{"formula": "Cd₃ZnSe₄", "sg": "Amm2, #38", "xc": "PET-OMat-S (machine-learned potential)", "lowest ω_opt(Γ) (< 0 if imaginary) [cm^-1]": 35.26}
{"formula": "K₆O₂Se", "sg": "P3̄1m, #162", "xc": "hybrid DFT (HSE06)", "lowest ω_opt(Γ) (< 0 if imaginary) [cm^-1]": 34.94}
{"formula": "VTa₄", "sg": "R3̄m, #166", "xc": "DFT (r2SCAN)", "volume [A^3/atom]": 17}
{"formula": "ZrTiTa2Si2", "sg": "I4mm", "xc": "PET-OMAD-S (machine-learned potential)", "remark": "doubtful: the cell and its end members may not have kept one structure", "energy relative to the composition-weighted average of ZrTaSi and TiTaSi in their I4/mmm forms [meV atom⁻¹]": 13.39}
{"formula": "BaCu₂P₄", "sg": "Fddd, #70", "xc": "hybrid DFT (HSE06)", "theoretical density [g/cm³]": 4.337, "mean distance to the closest neighbouring atom [angstrom]": 2.367, "unit-cell parameter a [angstrom]": 6.258, "b lattice parameter [angstrom]": 8.559, "length of lattice vector c [angstrom]": 22.20, "mean distance d_avg of the 2 nearest atoms from the Cu site [angstrom]": 2.242}
{"formula": "Na2MgHgF6", "sg": "R3", "xc": "SCAN+rVV10", "volume [A^3/atom]": 13}
{"formula": "Tl₃Ga₃SeS₂Te₃", "sg": "P1, #1", "case": "at 1 GPa", "xc": "r2SCAN+D3(BJ)", "volume [A^3/atom]": 27}
{"formula": "BaPdCdGa", "sg": "R3m, #160", "case": "on the lattice of BaPdInGa", "xc": "hybrid DFT (HSE06)", "calculated E_gap [eV]": 0.0}
{"formula": "VCu", "sg": "P4/mmm", "xc": "hybrid DFT (HSE06)", "remark": "without LO-TO splitting", "ω_max(Γ) [cm^-1]": 280}
{"formula": "TlBr₂I", "sg": "P6₃/mmc, #194", "xc": "HISS", "calculated E_g^dir [eV]": 3.206, "directional harmonic mean hole mass ⟨1/m_h*⟩⁻¹ [m₀]": 1.556}
{"formula": "Pb₂Zn₃S₂Te₃", "sg": "R3m, #160", "xc": "PBE0+SOC", "calculated E_gap [eV]": 1.3}
{"formula": "CdHg₂Zn₃S₆", "sg": "Pmm2, #25", "case": "on the lattice of CdHg2Zn3Se6", "xc": "hybrid DFT (HSE06)", "calculated E_g^dir [eV]": 1.445}
{"formula": "Cs₂TiBr₅I", "sg": "I4mm, #107", "xc": "PET-MAD-S 1.6 (machine-learned potential)", "elastic tensor component C44 [GPa]": 7.87, "Voigt-Reuss-Hill Poisson ratio ν_VRH": 0.300, "polycrystalline longitudinal sound velocity [km s⁻¹]": 2.070, "transverse sound velocity v_t of the polycrystalline aggregate [km s⁻¹]": 1.106, "Debye temperature (elastic) [K]": 111.0}
{"formula": "Mg₂Ge₃S₃Se₂", "sg": "R3̄m, #166", "xc": "hybrid DFT (HSE06)", "theoretical density [g/cm³]": 4.287, "mean distance to the closest neighbouring atom [angstrom]": 2.689, "unit-cell parameter a [angstrom]": 3.854, "length of lattice vector c [angstrom]": 47.02, "mean distance d_avg of the 6 nearest atoms from the Ge site [angstrom]": 2.746}
{"formula": "YCuSnSe2S", "sg": "Cc", "xc": "DFT (r2SCAN)", "formation energy per atom [eV per atom]": -1.1}
{"formula": "MgLa2TlN", "sg": "P4/mmm", "xc": "r2SCAN+D3(BJ)-ATM+SOC", "volume [A^3/atom]": 24}